DFT results

Task: estimate the rev-vdW-DF2 result for BH adsorbed on Ir(211) precovered with 14.6 F per nm² (1.09 nm² cell) (remark: this method missed its lab check on clean surfaces; the layer rearranges into a higher form than its reference, and a lower one may exist; the layer has a lower arrangement that the search missed).
Answer: formation energy (against BH3(g) and H2(g)) -1.39 eV and change in adsorption energy from the clean surface (positive if weaker) 1.15 eV

Task: estimate the rev-vdW-DF2 result for AlH2(N(CH3)3) on Ru(0001) (remark: this method missed its lab check).
Answer: formation energy (against Al(s), CH4(g), NH3(g) and H2(g)) -0.96 eV

Task: estimate the DFT (r2SCAN) result for substitutional F at the O site in amorphous InGaZnO4 quenched at 3 K/ps (at an O site originally bonded to Ga at 1.85 Å, Zn at 1.96 Å, In at 2.16 Å, In at 2.38 Å, Fermi level at the conduction band minimum, against ½F2 and ½O2) (remark: a learned potential made the glass; not checked against measurements; one site in one model).
Answer: formation energy (charge +1) -0.25 eV

Q: What does RPBE give for the Rh adatom on fcc Rh(331) (ideal cut) (remark: not checked against measurements)?
A: The formation energy (against the bulk) is 0.47 eV.